Calculated properties

We ran r2SCAN+rVV10 on a surface Mo atom (bonded to 2 O, H and 10 Mo; 1.1 Å below the adsorbate-free surface's top heavy atom; one of 2 alike) beside the adsorbed product of the step H2 → H* + H* (H2 dissociates at a bond to H) on 0.5 ML O(3-fold hollow)/Mo(110)-(2×1) (coverage 0.89 per nm²) (remark: the product may have lower forms) and found that its d_min(Mo–O) is 2.04 angstrom, its largest bonded Mo–O distance is 2.06 angstrom, its length of the Mo–H bond is 2.05 angstrom, its shortest Mo–Mo bond length is 2.65 angstrom and its longest Mo–Mo bond is 3.18 angstrom. We ran r2SCAN+rVV10 on a Mo atom (in ClMoO2; bonded to 2 O and Cl, and to 2 O of the surface) of the adsorbed product of the step O-H* + MoO2Cl2 → O-MoO2Cl* + HCl on hydroxylated hexagonal La2O3(0001) (10.0 OH/nm²) (coverage 0.83 per nm²) (remark: one of several forms of this termination; the surface is metastable, as it has a lower form; the product may have lower forms) and found that its d_min(Mo–O) is 1.70 angstrom, its largest bonded Mo–O distance is 1.75 angstrom, its length of the Mo–Cl bond is 2.47 angstrom, its smallest r(Mo–O) to a substrate atom is 1.82 angstrom, its maximum bond length r_max(Mo–O_surf) is 2.08 angstrom and its vertical distance above the highest heavy atom of the adsorbate-free surface is 0.8 angstrom. We ran r2SCAN+rVV10 on a Mo atom (in ClMoO2; bonded to 2 O and Cl, and to 3 O of the surface) of the adsorbed product of the step O-H* + MoO2Cl2 → O-MoO2Cl* + HCl on OH-covered 4H-SiC (0001) face (one OH per topmost silicon atom) (coverage 1.02 per nm²) (remark: an idealized termination; the product may have lower forms) and found that its d_min(Mo–O) is 1.68 angstrom, its largest bonded Mo–O distance is 1.69 angstrom, its length of the Mo–Cl bond is 2.34 angstrom, its smallest r(Mo–O) to a substrate atom is 1.92 angstrom, its maximum bond length r_max(Mo–O_surf) is 2.51 angstrom and its vertical distance above the highest heavy atom of the adsorbate-free surface is 1.5 angstrom. We ran r2SCAN+rVV10 on a Mo atom (in ClMoO2; bonded to 2 O and Cl, and to 2 O of the surface) of reacted MoO2Cl2 (split into ClMoO2 (on Hf and O) and Cl (on Hf)) on clean (001) face of HfO2 in the monoclinic phase (coverage 0.95 per nm²) (remark: the surface is metastable, as it has a lower form; other products may be lower) and found that its d_min(Mo–O) is 1.67 angstrom, its largest bonded Mo–O distance is 1.81 angstrom, its length of the Mo–Cl bond is 2.64 angstrom, its smallest r(Mo–O) to a substrate atom is 1.82 angstrom, its maximum bond length r_max(Mo–O_surf) is 1.90 angstrom and its vertical distance above the highest heavy atom of the adsorbate-free surface is 1.2 angstrom. We ran r2SCAN+rVV10 on a Mo atom (bonded to 2 O and 2 Cl, and to O of the surface) of intact adsorbed MoO2Cl2 on Ru(0001), with a quarter layer of O in hcp hollows (2×2) (coverage 0.99 per nm²) (remark: at best metastable, as a reacted form is lower) and found that its d_min(Mo–O) is 1.67 angstrom, its largest bonded Mo–O distance is 1.91 angstrom, its length of the Mo–Cl bond is 2.48 angstrom, its bond length between adsorbate Mo and surface O is 2.01 angstrom and its vertical distance above the highest heavy atom of the adsorbate-free surface is 1.4 angstrom. We ran r2SCAN+rVV10 on a Mo atom (in ClMoO2; bonded to 2 O and Cl, and to 2 O of the surface) of the adsorbed product of the step O-H* + MoO2Cl2 → O-MoO2Cl* + HCl on OH-terminated m-ZrO2(-111) (4.5 bridging OH nm⁻²) (coverage 0.75 per nm²) (remark: the product may have lower forms) and found that its d_min(Mo–O) is 1.75 angstrom, its largest bonded Mo–O distance is 1.78 angstrom, its length of the Mo–Cl bond is 2.28 angstrom, its smallest r(Mo–O) to a substrate atom is 1.78 angstrom, its maximum bond length r_max(Mo–O_surf) is 2.14 angstrom and its vertical distance above the highest heavy atom of the adsorbate-free surface is 1.0 angstrom. When a Mo atom (bonded to 2 O and 2 Cl, and to O of the surface) of intact adsorbed MoO2Cl2 on clean anatase TiO2(101) (coverage 0.86 per nm²) is calculated with r2SCAN+rVV10 (remark: partly dissociated, with a bond stretched by over 18%), the d_min(Mo–O) is 1.67 angstrom, the largest bonded Mo–O distance is 1.75 angstrom, the d_min(Mo–Cl) is 2.26 angstrom, the largest bonded Mo–Cl distance is 2.70 angstrom, the bond length between adsorbate Mo and surface O is 1.91 angstrom and the vertical distance above the highest heavy atom of the adsorbate-free surface is 1.7 angstrom. We ran r2SCAN+rVV10 on a Mo atom (in MoO2; bonded to 2 O, and to 3 W of the surface) of the adsorbed product of the step MoO2Cl* → MoO2* + Cl* (earlier: MoO2Cl2 dissociates at its bond to Cl) on adsorbate-free W(110) (coverage 0.88 per nm²) (remark: the product may have lower forms) and found that its d_min(Mo–O) is 2.17 angstrom, its largest bonded Mo–O distance is 2.20 angstrom, its smallest r(Mo–W) to a substrate atom is 2.42 angstrom, its maximum bond length r_max(Mo–W_surf) is 2.78 angstrom and its vertical distance above the highest heavy atom of the adsorbate-free surface is 1.8 angstrom. We ran r2SCAN+rVV10 on a Mo atom (in ClMoO2; bonded to 2 O and Cl, and to Cu of the surface) of the adsorbed product of the step MoO2Cl2 → MoO2Cl* + Cl* on adsorbate-free Cu(111) (coverage 1.14 per nm²) (remark: the product may have lower forms) and found that its d_min(Mo–O) is 1.73 angstrom, its largest bonded Mo–O distance is 1.74 angstrom, its length of the Mo–Cl bond is 2.26 angstrom, its bond length between adsorbate Mo and surface Cu is 2.46 angstrom and its vertical distance above the highest heavy atom of the adsorbate-free surface is 2.2 angstrom. We ran r2SCAN+rVV10 on a Mo atom (bonded to 2 O and 2 Cl, and to 2 O of the surface) of intact adsorbed MoO2Cl2 on bare amorphous InGaZnO4 (coverage 0.86 per nm²) (remark: one small patch, and a learned potential made the glass; partly dissociated, with a bond stretched by over 18%; at best metastable, as a reacted form is lower) and found that its d_min(Mo–O) is 1.67 angstrom, its largest bonded Mo–O distance is 1.73 angstrom, its d_min(Mo–Cl) is 2.44 angstrom, its largest bonded Mo–Cl distance is 2.66 angstrom, its smallest r(Mo–O) to a substrate atom is 1.93 angstrom and its maximum bond length r_max(Mo–O_surf) is 2.41 angstrom. We ran r2SCAN+rVV10 on a Mo atom (in ClMoO2; bonded to 2 O and Cl, and to 2 O of the surface) of the adsorbed product of the step MoO2Cl2 → MoO2Cl* + Cl* on clean wz-ZnO(10-10) surface (coverage 0.75 per nm²) (remark: the product may have lower forms) and found that its d_min(Mo–O) is 1.66 angstrom, its largest bonded Mo–O distance is 1.75 angstrom, its length of the Mo–Cl bond is 2.46 angstrom, its smallest r(Mo–O) to a substrate atom is 1.96 angstrom, its maximum bond length r_max(Mo–O_surf) is 2.10 angstrom and its vertical distance above the highest heavy atom of the adsorbate-free surface is 1.4 angstrom. When a Mo atom (in ClMoO2; bonded to 2 O and Cl, and to O of the surface) of the adsorbed product of the step O-H* + MoO2Cl2 → O-MoO2Cl* + HCl on OH- and H-passivated Si(100)-2×1 (one of each per dimer, OH lining one side of the row and H the other) (coverage 0.85 per nm²) is calculated with r2SCAN+rVV10 (remark: the product may have lower forms), the d_min(Mo–O) is 1.68 angstrom, the largest bonded Mo–O distance is 1.69 angstrom, the length of the Mo–Cl bond is 2.29 angstrom, the bond length between adsorbate Mo and surface O is 1.86 angstrom and the vertical distance above the highest heavy atom of the adsorbate-free surface is 0.9 angstrom. We ran r2SCAN+rVV10 on a Mo atom (in ClMoO2; bonded to 2 O and Cl, and to Ge of the surface) of the adsorbed product of the step Ge-H* + MoO2Cl2 → Ge-MoO2Cl* + HCl on Ge(100)-(2×1):H with H–Ge–Ge–H dimers (coverage 0.78 per nm²) (remark: the product may have lower forms) and found that its d_min(Mo–O) is 1.68 angstrom, its largest bonded Mo–O distance is 1.69 angstrom, its length of the Mo–Cl bond is 2.27 angstrom, its bond length between adsorbate Mo and surface Ge is 2.57 angstrom and its vertical distance above the highest heavy atom of the adsorbate-free surface is 2.1 angstrom.